Computed values

C$_{11}$H$_{11}$N$_5$O$_5$ (P$\bar{1}$)
functional: r²SCAN+rVV10 shifted to the HSE06 gap
refractive index for 589 nm light polarised at an angle of 38° to the b-axis: 1.54
refractive index (589 nm, 38° from c): 2.05
index of refraction at 589 nm along a principal axis tilted 25° from a: 2.09

Rb$_3$MnNp$_2$Te$_6$ (C2/m)
functional: r²SCAN+rVV10
size of the spin moment per manganese atom with spin-orbit interaction included: 4.52 μB
size of the spin moment per neptunium atom with spin-orbit interaction included: 3.48 μB
total spin moment (SOC included): 11.77 μB per formula unit

Ag$_{15}$In$_4$Sb (P4/mmm)
functional: r2SCAN meta-GGA
spectral reflectance R(λ) at 450 nm: 66 %
spectral reflectance R(λ) at 550 nm: 77 %
spectral reflectance R(λ) at 633 nm: 83 %
spectral reflectance R(λ) at 650 nm: 84 %

thorium diarsenide (Pnma)
functional: r2SCAN meta-GGA
bulk modulus B: 95 GPa

MgZn$_2$CrN$_4$ (Pmn2$_1$)
functional: r2SCAN meta-GGA
volume: 11.5 A^3/atom

ScNb$_3$Sn$_2$C$_2$ (P3m1)
functional: r2SCAN meta-GGA
mean imaginary dielectric constant ε₂ due to interband transitions at wavelengths of 800 to 2500 nm: 36

zirconium molybdate (Pmn2$_1$)
functional: r2SCAN meta-GGA
energy spacing of the two uppermost valence bands: 0.00 eV

TcH$_2$Br$_6$ (C2/c)
functional: r²SCAN+rVV10 shifted to the HSE06 gap
computed offset of the absorption onset above the band gap: 0.04 eV
energy at which direct absorption first reaches 10 per micrometre: 2.68 eV
coefficient of direct absorption for 589 nm light: 0.00 per μm
η$_{max}$ of an ideal 0.5 μm thick solar cell (direct transitions only): 13.0 %

Pd2CuZn9 (P-1)
functional: r2SCAN meta-GGA
remark: metallic, and in good metals electrons carry most of the heat
Pugh ratio (K/G): 4.01
longitudinal speed of sound: 4.22 km/s
speed of sound (transverse waves): 1.82 km/s
v$_m$: 2.06 km/s
Debye temperature: 256 K
minimum lattice thermal conductivity: 0.76 W/mK

MgSc$_4$Se$_5$ (I4/m)
functional: r2SCAN meta-GGA
shear modulus G: 41.1 GPa
elastic modulus (E): 106 GPa
Poisson's ratio: 0.29
volumetric mass density: 4.88 g cm⁻³
bulk modulus (K): 82.7 GPa
universal anisotropy index A^U: 0.78

Mg$_2$In$_{12}$Sn$_5$ (C2/m)
functional: r2SCAN meta-GGA
bulk resistivity times mean free path along the axis where the product is largest: 21.0 ×10⁻¹⁶ Ω m²

Al$_3$O$_3$N (Pnma)
functional: r²SCAN shifted to the HSE06 gap
static index of refraction (electronic only): 1.80
ε$_∞$: 3.23
589 nm refractive index: 1.81
long-wavelength birefringence: 0.010
birefringence (λ = 589 nm): 0.010
Abbe no.: 67

Rb$_2$CuCl$_7$ (I4/mmm)
functional: r²SCAN+rVV10
remark: elastically unstable
stiffness coefficient c$_{11}$: 31.0 GPa
stiffness coefficient c$_{12}$: 26.4 GPa
stiffness coefficient c$_{13}$: 3.2 GPa
stiffness coefficient c$_{33}$: 46.3 GPa
stiffness coefficient c$_{44}$: -0.7 GPa
stiffness coefficient c$_{66}$: 19.5 GPa

ordered Cs$_{0.5}$Rb$_{0.5}$PbSb (P3m1)
functional: r²SCAN+rVV10
EFG tensor eigenvalue V$_{zz}$ for Cs: -6.42 ×10²¹ V/m²
(V$_{xx}$ − V$_{yy}$)/V$_{zz}$ at the Cs site: 0.00
size of the Cs NMR quadrupolar coupling C$_Q$: 0.533 MHz
highest nuclear quadrupole resonance frequency of cesium: 0.114 MHz
EFG tensor eigenvalue V$_{zz}$ for Rb: -1.82 ×10²¹ V/m²
(V$_{xx}$ − V$_{yy}$)/V$_{zz}$ at the Rb site: 0.00

Rb$_2$InCrI$_6$ (I4/m)
functional: HSE06 hybrid DFT
computed E$_g$ (direct): 0.34 eV

Ca$_2$TmTaO$_6$ (P2$_1$/c)
functional: r2SCAN meta-GGA
formation energy from the elements: -3.52 eV/atom